Simulation summary

transition-state theory on optB88-vdW//r2SCAN+rVV10 predicts that the reaction [C2H3O2]* + MoO2Cl2 → Cl* + [C2H3O2]MoO2Cl at a full inhibitor layer of acetic acid (bound by AcOH + OH* → C2H3O2* + H2O; 3.4 per nm²), less one molecule per cell, on amorphous SiO2 film surface with an areal OH density of 4.1/nm² (1.45 nm² cell, gas at 10 Pa) (remark: not checked against measurements; one patch of a glass that a learned potential made; the slab has a lower form; with estimated vibrations) has a base-10 logarithm of the unimolecular rate constant from the adsorbed state in s⁻¹ at 400 °C of 2.1.